Simulation summary

According to ωB97M-V//r²SCAN+rVV10, the reaction Al* + 3 F* + 3 H(Me2amd)(g) → Al vacancy + Al(Me2amd)3(g) + 3 HF(g) (Me2amd = N,N'-dimethylacetamidinate) at a top Al atom (originally bonded to 5 F) on amorphous AlF3 (1.39 nm² cell) (remark: r2SCAN+rVV10 missed its lab check on which materials etch; one site of one small amorphous model) has an overall reaction energy per atom removed of 5.14 eV.
At the RPBE//r²SCAN+rVV10 level, the reaction Zr* + 4 F* + 3 CH3OH(g) → Zr vacancy + ZrF(OCH3)3(g) + 3 HF(g) at a top Zr atom (originally bonded to 6 F) on β-ZrF4 (100) surface (simulation cell with a 1.54 nm² cross-section parallel to the surface) (remark: r2SCAN+rVV10 missed its lab check on which materials etch) shows an overall reaction energy per atom removed of 2.14 eV.
According to rev-vdW-DF2//r²SCAN+rVV10, the reaction Al* + 3 F* + 2 CO(g) → Al vacancy + AlF3(CO)2(g) at a top Al atom (originally bonded to 3 F and 3 O) on surface-fluorinated α-Al2O3(0001), 10.2 F nm⁻² (on a reconstructed surface, cell area 1.37 nm²) (remark: not checked against measurements; the starting site has a lower form; the surface has many rebuilt forms, and lower ones may exist) has an overall reaction energy per atom removed of 3.04 eV.
At the r²SCAN+rVV10 level, the etch reaction NiCl2(s) + 2 NMe3(g) → NiCl2(NMe3)2(g) of bulk crystalline NiCl2 (space group R-3m) shows an overall reaction energy per atom removed of -0.10 eV.
According to ωB97M-V//r²SCAN+rVV10, the etch reaction LaF3(s) + 2 THF(g) → LaF3(THF)2(g) of bulk crystalline LaF3 (space group P-3c1) (remark: only r2SCAN+rVV10 has a lab check's verdict) has an overall reaction energy per atom removed of 2.76 eV.
At the HSE06-D3(BJ)//r²SCAN+rVV10 level, the etch reaction ZrF4(s) + 2 HNMe2(g) → ZrF2(NMe2)2(g) + 2 HF(g) of bulk crystalline ZrF4 (space group C2/c) (remark: only r2SCAN+rVV10 has a lab check's verdict) shows an overall reaction energy per atom removed of 4.47 eV.
According to HSE06-D3(BJ)//r²SCAN+rVV10, the etch reaction HfF4(s) + CH4(g) → HfF3(CH3)(g) + HF(g) of bulk crystalline HfF4 (space group C2/c) (remark: only r2SCAN+rVV10 has a lab check's verdict) has an overall reaction energy per atom removed of 4.53 eV.
According to HSE06-D3(BJ)//r²SCAN+rVV10, the reaction Hf* + 4 F* + Hhfac(g) → Hf vacancy + HfF3(hfac)(g) + HF(g) at a top Hf atom (originally bonded to 5 F and 1 O) on amorphous HfO2 with 6.7 F per nm² (1.19 nm² cell) (remark: r2SCAN+rVV10 missed its lab check on which materials etch; one patch of a glass that a learned potential made; the surface is metastable, as it has a lower form) has an overall reaction energy per atom removed of 3.87 eV.